{"compound": "gas-phase reaction Al(N(CH3)2)2(hfac) → Al(CH3NCH2)(hfac) + HN(CH3)2", "system": "hfac: hexafluoroacetylacetonate", "method": "r2SCAN-D4//PBE0-D3(BJ)", "remark": "the same calculation in ωB97M-V missed its lab check on main-group barriers; the saddle lies below the separated products", "ΔH‡_298 (single step) [kJ/mol]": 208.1}
{"compound": "the gas-phase reaction vtms → SiH(CH3)3 + C2H2", "system": "vtms: vinyltrimethylsilane, SiC5H12", "method": "RPBE//PBE0-D3(BJ)", "remark": "the same calculation in ωB97M-V missed its lab check on main-group barriers", "ΔH‡_298 (single step) [kJ/mol]": 340.8}